1. B1 N1 (F4̄3m), C substitutional on B paired with a N vacancy defect (C_B–Vac_N), charge +1, spin 1/2, about C3v symmetry, nucleus: B with 3 N at 1.52 to 1.54 Å, 2.75 Å from the atom with the most spin, mean of 3 alike: HSE (remark: in a test radical the isotropic part was over 25% off the all-electron value) A(¹¹B) principal value (smallest in magnitude) 26.6 MHz, boron-11 HFC principal value (second largest in magnitude) 26.6 MHz, boron-11 HFC principal value (largest in magnitude) 41.6 MHz, core-polarization correction to the ¹¹B Fermi-contact hyperfine coupling -5.21 MHz